- NaPoSeS (P2/c), 2 + 2 superlattice: r2SCAN meta-GGA mean Se–neighbor distance (6 nearest neighbors) 2.974 angstrom, mean S–neighbor distance (6 nearest neighbors) 2.909 angstrom